First-principles data

We ran rev-vdW-DF2 on Sn2NbS6 (P-31m, No. 162) and found that its mean density of states in a window of roughly ±0.2 eV centred on EF is 0.261 states/eV per atom.
We ran r²SCAN+SOC on PtAu2AgIn2 (R3m) (at 6 GPa) and found that its mean density of states in a window of roughly ±0.2 eV centred on EF is 0.360 states/eV per atom.
When PbW2Ta (Ama2, No. 40) is calculated with DFT (r2SCAN), the mean density of states in a window of roughly ±0.2 eV centred on EF is 0.460 states/eV per atom.
We ran DFT (r2SCAN) on Co2YAs2 (I4/mmm, No. 139) and found that its mean density of states in a window of roughly ±0.2 eV centred on EF is 0.328 states/eV per atom, its spin polarisation of the electronic states near the Fermi level is 1.55 %, its largest on-site spin moment is 0.930 μ_B and its μ_orb of the most magnetic element is 0.032 μ_B.
We ran AM05 on Ru2Mo (C2/m, No. 12) and found that its mean density of states in a window of roughly ±0.2 eV centred on EF is 0.830 states/eV per atom.
We ran DFT (PBEsol) on AlRh7 (Fm-3m, No. 225) ((001) biaxial strain, ε = -2.25%) and found that its mean density of states in a window of roughly ±0.2 eV centred on EF is 0.952 states/eV per atom, its E_strain is 19.85 meV per atom and its ⟨σ∥⟩ (tension positive) is -10.55 GPa.
When SnPt2Si2 (P63/mmc, No. 194) is calculated with BEEF-vdW, the mean density of states in a window of roughly ±0.2 eV centred on EF is 0.320 states/eV per atom.
When Y4InS3 (I4/mmm) is calculated with DFT (PBEsol), the mean density of states in a window of roughly ±0.2 eV centred on EF is 0.298 states/eV per atom, the G_VRH is 47.81 GPa, the Hill Young's modulus EH is 120.2 GPa, the stiffness matrix element C11 is 198.0 GPa, the stiffness matrix element C12 is 25.45 GPa and the stiffness matrix element C13 is 20.88 GPa.
When PbIr2Ca2 (Immm, No. 71) is calculated with DFT (PBEsol), the mean density of states in a window of roughly ±0.2 eV centred on EF is 0.531 states/eV per atom.
When 1T-hafnium ditelluride (P-3m1, No. 164) is calculated with DFT (LDA), the mean density of states in a window of roughly ±0.2 eV centred on EF is 0.316 states/eV per atom and the average vF is 5.626 10⁵ m/s.
We ran optPBE-vdW on BaIrRhO6 (P312) (at 4 GPa) (remark: doubtful: the average over energy may be far from the value at the Fermi level itself, and can even change the other way) and found that its mean density of states in a window of roughly ±0.2 eV centred on EF is 0.657 states/eV per atom.
When AlV3N (Cmcm, No. 63) (at the lattice parameters of V3GaN) is calculated with hybrid DFT (HSE06), the mean density of states in a window of roughly ±0.2 eV centred on EF is 0.471 states/eV per atom.
When La3Zn4Sn2 (C2/m) is calculated with DFT (r2SCAN), the mean density of states in a window of roughly ±0.2 eV centred on EF is 0.489 states/eV per atom.
When Co3Ru2Mn (C2/m, No. 12) (at the lattice parameters of MnFe2Co3) is calculated with DFT (r2SCAN), the mean density of states in a window of roughly ±0.2 eV centred on EF is 0.893 states/eV per atom, the spin polarisation of the electronic states near the Fermi level is -5.42 % and the largest on-site spin moment is 3.234 μ_B.
When Ru4MoTi5 (P4/mmm, No. 123) (sheared by +4.5% between the [001] and [110] axes) is calculated with DFT (r2SCAN), the mean density of states in a window of roughly ±0.2 eV centred on EF is 0.500 states/eV per atom, the E_strain is 6.899 meV per atom and the shear stress component is 3.400 GPa.
When PdTa4 (I4/m, No. 87) (at p = 7.5 GPa) is calculated with hybrid DFT (HSE06), the mean density of states in a window of roughly ±0.2 eV centred on EF is 0.667 states/eV per atom.
We ran DFT (PBEsol) on HfTi5Si4 (P4/m) and found that its mean density of states in a window of roughly ±0.2 eV centred on EF is 0.772 states/eV per atom.
We ran mBEEF on tetragonal rutile vanadium dioxide (sheared by +0.75% between the [110] and [001] axes) and found that its mean density of states in a window of roughly ±0.2 eV centred on EF is 0.446 states/eV per atom, its spin polarisation of the electronic states near the Fermi level is 100 % and its largest on-site spin moment is 1.186 μ_B.
We ran hybrid DFT (HSE06) on NiIr2 (P-3m1, No. 164) ((11-20) biaxial strain, ε = -1.5%) and found that its mean density of states in a window of roughly ±0.2 eV centred on EF is 0.697 states/eV per atom, its average vF is 6.436 10⁵ m/s, its E_strain is 13.11 meV per atom and its ⟨σ∥⟩ (tension positive) is -11.09 GPa.
We ran mBEEF on Al3PtCo2 (P4/mmm, No. 123) and found that its mean density of states in a window of roughly ±0.2 eV centred on EF is 0.266 states/eV per atom.
We ran rev-vdW-DF2 on In5LiLa (P4/mmm, No. 123) and found that its mean density of states in a window of roughly ±0.2 eV centred on EF is 0.440 states/eV per atom.
When ZnNiFe2P (P4/mmm, No. 123) is calculated with PBEsol+SOC (remark: not the ground state), the mean density of states in a window of roughly ±0.2 eV centred on EF is 0.829 states/eV per atom, the largest on-site spin moment is 1.953 μ_B and the maximum absolute site-resolved orbital moment m_orb is 0.020 μ_B.
When AgRu4MoNb2 (P4/mmm, No. 123) ((001) biaxial strain, ε = -2%) is calculated with rSCAN, the mean density of states in a window of roughly ±0.2 eV centred on EF is 0.805 states/eV per atom.
When YTaGe (I4/mmm) (on the lattice of YZrGe) is calculated with MS2, the mean density of states in a window of roughly ±0.2 eV centred on EF is 0.979 states/eV per atom.